Formula  System  Theory  Remark  Result
bare monoclinic HfO2(001)  Si atom (bonded to 3 C and Cl) of intact adsorbed SiMe3Cl, coverage 0.95 per nm²  r2SCAN ΔSCF on r2SCAN+rVV10 geometries  its lab check passed, but had no case like this; the surface is metastable, as it has a lower form; at best metastable, as a reacted form is lower; a bond of the surface opens  core-level Si 2p3/2 binding energy (from the vacuum level of the adsorbate-free surface, calibrated to one measured line) 107.50 eV
a (001) superlattice of anatase TiO2 and ZrO2  5 and 1 cation planes in turn, stress-free, space group C2, the ideal anatase cell's axes a ≤ b  r2SCAN+rVV10  not checked against measurements; functionals disagree on whether it's polar  mean polar displacement of Ti along a 0.007 Å; mean polar displacement of Ti along b 0.007 Å; mean polar displacement of Ti along c 0.000 Å